Computed values

According to PBEsol, Al substituting for Cd (AlCd) (site 3 of 3) in Cd3Ga2HfO8 [P1] (1 of 6 replaced) (remark: doubtful: it relaxed to a cell whose proportions differ from the given one's by over 8%) has a substitution energy of -4.2 eV. At the PBEsol level, the Pu2Ni2Sn(1 0 0) surface [P4/mbm] (film 10.5 angstroms in thickness) (remark: not the ground state) shows a surface energy γ of 1.5 J/m2. At the N12-SX level, an isolated sheet of ScPS4 shows a valence band maximum below the vacuum level of 7.2 eV. According to HSE06, the (010) surface of Sc6GeSe2S3 [C2/m] (11.2 Å film) (remark: doubtful: it includes the strain energy of another functional's geometry) has a surface energy γ of 0.9 J/m2. According to r²SCAN+SOC, the (110) surface of LaYAg2 [Fm-3m] (10.4 Å film) (remark: doubtful: it includes the strain energy of another functional's geometry) has a surface energy γ of 0.9 J/m2. According to HSE06, BeCN2 [I-4m2] has a calculated smallest direct gap of 5.612 eV. According to r²SCAN+SOC, a neutral Al-on-In antisite in In2Ga4AlSb7 [Imm2] (28-atom cell, from the pure elements) (remark: doubtful: it includes the strain energy of another functional's geometry) has an energy of formation of -0.1 eV. At the LDA level, the (010) surface of Hf3Ti2C2N3 [Imm2] (4.5 Å film) (remark: doubtful) shows an electronic DOS in a window of about ±0.2 eV centered on the Fermi energy of 0.277 states/eV per atom. According to r2SCAN, a neutral vacant Au site (VAu) (next to 8 Au, 2 Mg and 2 Zr) in MgZrAu6 [C2/m] (supercell of 32 atoms) has a mean outward displacement of first-shell atoms from the defect site of -0.060 Å and a largest displacement magnitude among host-lattice atoms of 0.138 Å. According to PBEsol, Mn substituting for Hf (MnHf) in Hf2Ni3Cu4 [C2/m] (1 of 8 replaced) has a substitution energy of 2.0 eV. At the N12 level, a neutral Ga-on-In antisite (GaIn) (site 3 of 3) in In3Ga4AsSb6 [P1] (supercell of 28 atoms) shows a calculated energy gap between occupied and unoccupied states of 0.000 eV. According to r2SCAN, TaMo3Se4Te4 [Cm] has an electronic DOS in a window of about ±0.4 eV centered on the Fermi energy of 0.325 states/eV per atom. At the PBEsol level, TaIr2 [I41/amd] shows an E_form of -0.7 eV per atom. At the mBEEF level, a film with its surfaces parallel to the (101) planes of TaIr (film thickness ~11 Å, {210}-oriented with respect to the parent cubic axes) shows a calculated bandgap energy of 0.0 eV. According to HLE17, the Be2CdSe3(0 1 0) surface [Fdd2] (film 11.6 angstroms in thickness) has a valence band maximum below the vacuum level of 7.1 eV. According to PET-OMat-S (machine-learned potential), the (110) surface of TiNbMnRu [F-43m] (8.6 Å film) has a surface energy γ of 2.5 J/m2. According to r²SCAN+D3(BJ)-ATM+SOC, ordered Cs1.5K1.5H2F [C2] has a calculated bandgap energy of 3.4 eV. According to HSE06, the Rh2WO6(0 0 1) surface [P42/mnm] (film 13.5 angstroms in thickness) has a calculated bandgap energy of 0.7 eV. At the PBEsol level, TiWB2 [Amm2] shows an E_form of -0.8 eV per atom. At the r2SCAN level, a neutral Al-on-Mo antisite (AlMo) (next to 9 Al and 3 Co) in Mo2CoAl9 [P1] (supercell of 36 atoms) shows a mean outward displacement of first-shell atoms from the defect site of -0.027 Å and a largest displacement magnitude among host-lattice atoms of 0.231 Å. According to BLYP, Tl substituting for Al (TlAl) (site 2 of 2) in ordered In0.5Ga0.125Al0.375P [Cm] (1 of 6 replaced) (remark: doubtful: it includes the strain energy of another functional's geometry) has a substitution energy of 2.4 eV. At the PBEsol+D3(BJ) level, Mg15CuSi8 [Cm] shows an electronic DOS in a window of about ±0.4 eV centered on the Fermi energy of 0.257 states/eV per atom. According to PBEsol+DMFT, Rh substituting for In (RhIn) in orthorhombic InS [Pnnm] (dopant: Rh, 25%) has a largest paramagnetic-state d-shell local moment at long times of 0.121 Bohr magnetons and a largest unscreened (instantaneous) d-shell local moment of 1.228 Bohr magnetons. According to LDA, MoRh2Co [I4/mmm] has a magnetic moment per atom of 0.3 μB/atom.